* V4Bi2GaAlO16 (space group P1): DFT-r2SCAN enthalpy of mixing ΔH_mix from the P-1 end members GaBiV2O8 and AlBiV2O8 0.708 meV per atom